bare (100)-oriented copper surface, ordered monolayer of the amine C18H39N (R-NH2 → RNH2*, R = octadecyl), molecules packed at 3.94 per nm², 1 to a cell by optB88-vdW on rev-vdW-DF2 geometries (remark: this kind of calculation missed its lab check; such changes were mostly too negative; noisy by about 0.05 eV) -> change in work function on coating -2.41 eV